DFT results

transition-state theory on rev-vdW-DF2//r2SCAN+rVV10 predicts that the etch step (*Si)2(*SiH)Si(OH) + HF(g) + HF(g) → (*Si)(*SiH)SiF(OH) + *SiH + HF(g) (HF breaking the Si-Si back bond, with a second HF as the proton's relay) on (2×1)-reconstructed Si(100) with OH/H-capped dimers (one of each per dimer), every OH on the same side of the row (1.18 nm² cell) (remark: r2SCAN+rVV10 missed its lab check on barriers) has a log10 of the first-order rate constant in s⁻¹ for reaction of the adsorbed reactant at 25 °C of -10.6, a log10 of the first-order rate constant in s⁻¹ for reaction of the adsorbed reactant at 250 °C of -0.3 and a log10 of the first-order rate constant in s⁻¹ for reaction of the adsorbed reactant at 600 °C of 5.3.